DFT results

trigonal Sr2Pd9Sn4 (space group P-3m1, trigonal)
functional: r2SCAN meta-GGA
permittivity at 633 nm (ε1): -6.9
permittivity at 633 nm (ε2): 9.1

tetragonal Hf2ZrRu (space group P4/mmm, tetragonal)
functional: r2SCAN meta-GGA
mean Bader charge (Hf): 0.79 e
mean Bader charge (Zr): 0.28 e
mean Bader charge (Ru): -1.79 e

hexagonal Li2Ca2Si2O7 (space group P6_122, hexagonal)
functional: r2SCAN meta-GGA
gap slope with pressure: 60.6 meV/GPa
computed gap slope with log volume: -5.42 eV
computed least direct gap slope with log volume: -5.49 eV
hydrostatic bulk modulus: 89.5 GPa

trigonal CeHIBr (space group P-3m1, trigonal)
functional: HSE06 hybrid DFT
computed band gap: 3.82 eV

monoclinic La2LuRhO6 (space group P2_1/c, monoclinic)
functional: r2SCAN meta-GGA
formation energy: -3.07 eV per atom

tetragonal Ni2AuAl (space group P4/mmm, tetragonal)
functional: r2SCAN meta-GGA
field gradient Vzz (Ni): -3.33 ×10²¹ V/m²
field gradient's asymmetry (Ni): 0.06
quadrupole coupling size (Ni): 13.0 MHz
highest NQR line (Ni): 6.52 MHz
field gradient Vzz (Al): -0.23 ×10²¹ V/m²
field gradient's asymmetry (Al): 0.00

monoclinic ammonium lithium monofluorophosphate (NH4LiPO3F) (space group P2_1/c, monoclinic)
functional: r2SCAN+rVV10
mean Bader charge (Li): 0.90 e
mean Bader charge (P): 3.88 e
mean Bader charge (O): -1.58 e
mean Bader charge (N): -1.20 e
mean Bader charge (H): 0.51 e
mean Bader charge (F): -0.85 e

monoclinic CsRbCu2ZrSe4 (space group P2, monoclinic)
functional: r2SCAN+rVV10
distance to the next valence band: 0.10 eV

monoclinic K2Y(CO3)(PO4) (space group P2_1/m, monoclinic)
functional: r2SCAN meta-GGA
volume: 16.6 Å³ per atom

Y5Au4Al (space group P4/mmm)
functional: r2SCAN meta-GGA
mean Bader basin volume (Y): 16.0 Å³
mean Bader basin volume (Au): 30.6 Å³
mean Bader basin volume (Al): 29.2 Å³

orthorhombic K2BeVSe4 (space group Fddd, orthorhombic)
functional: r2SCAN+rVV10
mean Bader basin volume (K): 22.3 Å³
mean Bader basin volume (Be): 2.3 Å³
mean Bader basin volume (V): 11.3 Å³
mean Bader basin volume (Se): 39.1 Å³

trigonal Hf4Al2CN (space group P-3m1, trigonal)
functional: r2SCAN meta-GGA
colour CIELAB (L*): 73
colour CIELAB (a*): 1
colour CIELAB (b*): -3
colour CIELAB (C*): 3

Zr8Pd3Zn (space group P4/mmm)
functional: r2SCAN meta-GGA
remark: metallic, and in good metals electrons carry most of the heat
bulk over shear modulus: 2.43
longitudinal sound speed: 4.96 km/s
transverse sound speed: 2.56 km/s
mean sound speed: 2.87 km/s
Debye temperature: 314 K
minimum lattice thermal conductivity: 0.76 W/(m K)

orthorhombic BaAg2TiO4 (space group I222, orthorhombic)
functional: r2SCAN shifted to the HSE06 gap
refractive index at 589 nm (along a): 2.16
refractive index at 589 nm (along b): 2.19
refractive index at 589 nm (along c): 2.18

orthorhombic Cu2GaAl (space group Pmmn, orthorhombic)
functional: r2SCAN meta-GGA
interband ε2 (0.5 eV): 79
interband ε2 (0.75 eV): 60
interband ε2 (1 eV): 43
interband ε2 (1.25 eV): 33
interband ε2 (1.5 eV): 36
interband ε2 (2 eV): 43

monoclinic Cu2ZnSiTeS3 (space group Cm, monoclinic)
functional: r2SCAN meta-GGA
bulk modulus: 76 GPa